DFT results

Calculations on Ir2SbAsS2(001) (P21) (17.7-Å-thick slab) with r2SCAN meta-GGA (remark: doubtful: it includes the strain energy of another functional's geometry) yield a surface formation energy of 1.31 J/m².